Computed values

α-cristobalite SiO₂ (101) with silanol number αOH = 4.9 nm⁻² (single silanols), O atom (in C9H17N2O3Zr; bonded to H and O; accepting an H bond from O, donating an H bond to O) of the adsorbed product of the step O-Zr(C5H5)(NMe2)2* + O3 → O-Zr(C5H5)(NMe2)(NMeCH2-OOOH)* (earlier: ZrCp(NMe2)3 binds at O-H and loses NMe2 as HNMe2), 0.61 nm⁻² coverage; r2SCAN ΔSCF on r2SCAN+rVV10 geometries (remark: not checked against measurements; the product may have lower forms); initial-state term of ΔEB(O 1s) relative to O bonded to O in gaseous O₃: -1.12 eV